Task: estimate the optB88-vdW result for monoclinic Sr2SeBr2 (C2/m).
Answer: average volume per atom 34.0 A^3/atom

Task: estimate the PET-OMAD-S (machine-learned potential) result for cubic In-Zn compound InZn (Fd-3m).
Answer: E_f 0.18 eV per atom

Q: What does r2SCAN give for β-Ta2H (C222)?
A: The mean density of states in a window of roughly ±0.2 eV centred on EF is 0.476 states/eV per atom, the average Fermi velocity is 5.502 10⁵ m/s, the intraband plasma frequency ωp (isotropic average) is 5.927 eV and the (ρλ)_avg over directions is 9.172 10⁻¹⁶ Ω m².

Task: estimate the r2SCAN result for tetragonal Mg-Sc-Pd compound Mg2Sc2Pd (I4/mmm).
Answer: E_f -0.40 eV per atom

Q: What does PBEsol give for hexagonal zirconium aluminum carbide (Zr2AlC) (P63/mmc) (at the lattice parameters of Ti2AlC)?
A: The room-temperature resistivity is 46.9 μΩ·cm.

Q: What does BEEF-vdW give for tetragonal V-Ir-Rh compound VIr2Rh (P4/mmm) ((110) biaxial strain, ε = -2%)?
A: The computed bandgap energy is 0.00 eV.

Task: estimate the r2SCAN result for rhombohedral ordered Mg0.2Hg0.4Zn0.4Te (R3m) (remark: without LO-TO splitting).
Answer: maximum zone-center phonon frequency (no LO-TO splitting) 273 cm^-1

Q: What does PBEsol give for monoclinic indium niobium oxide (InNbO4) (C2/m)?
A: The E_f is -2.27 eV per atom.